With r²SCAN+rVV10 shifted to the HSE06 gap, we obtain for Bi14PdBr16 in P-1, #2 an index of refraction at 589 nm along a principal axis tilted 53° from a of 3.05, a 589 nm refractive index along an indicatrix axis inclined at 14° to b of 3.39 and an index of refraction at 589 nm along a principal axis tilted 37° from a of 3.55.
With r²SCAN+rVV10 shifted to the HSE06 gap, we obtain for AgTcH2F8 in P-1, #2 a principal refractive index at 589 nm (axis inclined 22° to c) of 1.75, an index of refraction at 589 nm along a principal axis tilted 37° from a of 2.28 and a 589 nm refractive index along an indicatrix axis inclined at 17° to b of 2.62.